HSE06 run on chalcopyrite GaAs0.5P0.5, P 2p3/2 XPS peak finished: core-level-to-VBM binding energy difference = 128.17 eV
r2SCAN run on Cu2HgO4 (space group I41/amd) finished: F_vib including zero-point energy at 50 K = 63 meV per atom, F_vib including zero-point energy at 100 K = 60 meV per atom, F_vib including zero-point energy at 200 K = 47 meV per atom, F_vib including zero-point energy at 298 K = 26 meV per atom, F_vib including zero-point energy at 600 K = -73 meV per atom, F_vib including zero-point energy at 1000 K = -260 meV per atom